At the DFT-r2SCAN level, Hf5Ga3 (P63/mcm) (biaxially strained by -2.4% in the (0001) plane) shows a density of states within about 0.4 eV of the Fermi level of 0.584 states/eV per atom, an energy relative to the unstrained cell of 22.70 meV/atom and a mean in-plane stress, positive in tension of -8.131 GPa.
At the LAK level, Ba3TaZr2O9 (P4/mmm) (remark: doubtful) shows a density of states within about 0.4 eV of the Fermi level of 0.157 states/eV per atom.
At the DFT-PBE level, Co2Pt3Si10 (I4/mmm) shows a density of states within about 0.4 eV of the Fermi level of 0.193 states/eV per atom.
At the DFT-PBEsol level, CrVTe4 (Imma) (at 2 GPa) shows a density of states within about 0.4 eV of the Fermi level of 0.712 states/eV per atom, a spin polarisation near the Fermi level of 53.68 % and a largest spin moment on one atom of 2.789 μB.
According to DFT-r2SCAN, LuNi4P2 (P42/mnm) (+1.5% biaxial strain in the (100) plane) has a density of states within about 0.4 eV of the Fermi level of 0.672 states/eV per atom, an energy relative to the unstrained cell of 4.646 meV/atom and a mean in-plane stress, positive in tension of 3.979 GPa.
According to DFT-PBEsol, NaNb4O5F (P4/mmm) (biaxially strained by -2% in the (001) plane) has a density of states within about 0.4 eV of the Fermi level of 0.242 states/eV per atom, an energy relative to the unstrained cell of 18.32 meV/atom and a mean in-plane stress, positive in tension of -11.59 GPa.
According to WC, GaB5P3As3 (P3m1) (ε = +1.5% along [0001], all other strain components zero) has a density of states within about 0.4 eV of the Fermi level of 0.185 states/eV per atom.
According to DFT-r2SCAN, Co4AlSiO8 (F-43m) (+2.4% [111] uniaxial strain) (remark: doubtful: the cells may be in different spin or electronic states, so their differences needn't come from the stated change) has a density of states within about 0.4 eV of the Fermi level of 0.303 states/eV per atom, a spin polarisation near the Fermi level of -99.72 % and a largest spin moment on one atom of 2.740 μB.
At the DFT-PBEsol level, Cu2NiSe3 (P-6m2) (at 4.5 GPa) shows a density of states within about 0.4 eV of the Fermi level of 0.654 states/eV per atom.
At the vdW-DF-cx level, WIrO4 (Pmmm) (+1% uniaxial strain along [100]) shows a density of states within about 0.4 eV of the Fermi level of 0.480 states/eV per atom.
At the DFT-PBEsol level, Fe8PtNi3 (P-3m1) shows a density of states within about 0.4 eV of the Fermi level of 1.131 states/eV per atom, a spin polarisation near the Fermi level of -46.35 % and a largest spin moment on one atom of 2.627 μB.
At the DFT-PBEsol level, NbSSe (P3m1) (remark: doubtful) shows a density of states within about 0.4 eV of the Fermi level of 0.685 states/eV per atom.
At the rev-vdW-DF2 level, Hf4SiC (Imma) shows a density of states within about 0.4 eV of the Fermi level of 0.590 states/eV per atom.
At the DFT (LDA) level, δ3-molybdenum mononitride ([0001]–[1-100] shear strain: +2.25%) shows a density of states within about 0.4 eV of the Fermi level of 0.399 states/eV per atom.
At the DFT-PBE level, WMo5N6 (C2/m) ([100]–[010] shear strain: +3%) shows a density of states within about 0.4 eV of the Fermi level of 0.487 states/eV per atom, an energy relative to the unstrained cell of 7.199 meV/atom and a shear stress of 7.651 GPa.
At the DFT (LDA) level, Ir5Co3Al8 (Amm2) ((100) plane strained biaxially by +2%, remaining dimensions unchanged) shows a density of states within about 0.4 eV of the Fermi level of 0.325 states/eV per atom, an energy relative to the unstrained cell of 15.75 meV/atom and a mean in-plane stress, positive in tension of 9.768 GPa.